low quartz (SiO2), fluorine interstitial adjacent to nitrogen at the oxygen position, charge -1, spin 1/2, about C1 symmetry, nucleus: O with 2 Si at 1.59 to 1.72 Å, 2.5 Å from the atom with the most spin by r2SCAN on HSE06 geometries => CQ(¹⁷O) -4.81 MHz, net spin within the atom's Voronoi cell 0.024 electrons
monoclinic HfO2, hydrogen interstitial adjacent to aluminum at the hafnium position, charge +1, spin 1/2, about C1 symmetry, nucleus: O with 3 Hf at 2.05 to 2.15 Å, 2.61 Å from the atom with the most spin by PBEsol on HSE06 geometries (remark: a lower, rearranged state exists; the sign means little, as η is near 1) => CQ(¹⁷O) -1.38 MHz